DFT results

formula & system & method & remark & ECN of O & mean bond length around O [Å] \\
\hline
non-polar orthorhombic (Pbcn) Hf0.5Zr0.5O2 with Sc on 6.25% of the cation sites, compensating vacancies on 1.56% of the O sites and uncompensated vacancies on 1.56% of the O sites & stress-free, one quasi-random Hf15Zr15Sc2O62 cell & r2SCAN+rVV10 & an electronic state is unsure & 2.9 & 2.084 \\
P21/c Hf0.5Zr0.5O2 with 6.25% of the cations replaced by Ba, charge-balanced by O vacancies at 3.12% site concentration & lattice-matched to the polar phase's (001) plane under +2% biaxial strain, own minimum-energy orientation, cation disorder from a single Hf15Zr15Ba2O62 SQS & r2SCAN+rVV10 & - & 3.2 & 2.128 \\
P21/c monoclinic ZrO2 with 12.5% Gd and 6.25% Ge cation-site substitution and 3.12% compensating O-site vacancies & zero stress, one Zr26Gd4Ge2O62 special quasirandom structure (SQS) & r2SCAN+rVV10 & - & 3.2 & 2.119 \\
aluminum-doped Hf0.5Zr0.5O2 in the polar Pca2_1 phase, Al on 6.25% of cation sites with compensating V_O on 1.56% of O sites & lattice-matched to the polar phase's (111) plane under -1% biaxial strain, own minimum-energy orientation, cation disorder from a single Hf15Zr15Al2O63 SQS & r2SCAN+rVV10 & - & 3.3 & 2.107 \\
tetragonal polymorph of HfO2 (P42/nmc) with 3.12% of its cation sites taken by Al and 3.12% by V & zero stress, one Hf30AlVO64 special quasirandom structure (SQS) & r2SCAN+rVV10 & the tetragonal cell is distorted, and is tetragonal only on average & 3.1 & 2.092 \\
Gd,Ta:HfO2, orthorhombic Pbcn, 6.25% Gd + 6.25% Ta on cation sites & zero stress, one Hf28Gd2Ta2O64 special quasirandom structure (SQS) & r2SCAN+rVV10 & - & 2.8 & 2.078 \\
scandium-doped Hf0.5Zr0.5O2 in the polar Pca2_1 phase, Sc on 6.25% of cation sites with compensating V_O on 1.56% of O sites & lattice-matched to the polar phase's (001) plane under -3% biaxial strain, own minimum-energy orientation, cation disorder from a single Hf15Zr15Sc2O63 SQS & r2SCAN+rVV10 & - & 3.4 & 2.124 \\
P21/c Hf0.5Zr0.5O2 with 3.12% of the cations replaced by Ba, charge-balanced by O vacancies at 1.56% site concentration & lattice-matched to the polar phase's (001) plane under +3% biaxial strain, own minimum-energy orientation, cation disorder from a single Zr16Hf15BaO63 SQS & r2SCAN+rVV10 & - & 3.3 & 2.138 \\
polar orthorhombic (Pca21) Hf0.5Zr0.5O2 with C on 3.12% of the cation sites & zero stress, one Zr16Hf15CO64 special quasirandom structure (SQS) & r2SCAN+rVV10 & - & 3.3 & 2.094 \\
antipolar orthorhombic (Pbca) HfO2 with Gd on 3.12% of the cation sites, Sc on 3.12% of the cation sites and compensating vacancies on 1.56% of the O sites & stress-free, one quasi-random Hf30GdScO63 cell & r2SCAN+rVV10 & - & 3.4 & 2.130 \\
Zn0.67Mg0.33O:Be (8.33 cat%), layered hexagonal structure with the layers fixed flat & zero stress, one Zn28Mg16Be4O48 special quasirandom structure (SQS) & r2SCAN+rVV10 & - & 4.0 & 1.958 \\
polar orthorhombic (Pca2_1) HfO2, Y on 6.25% of cation sites, Ce on 3.12% of cation sites, compensating O vacancies on 1.56% of O sites & zero stress, one Hf29Y2CeO63 special quasirandom structure (SQS) & r2SCAN+rVV10 & - & 3.4 & 2.138 \\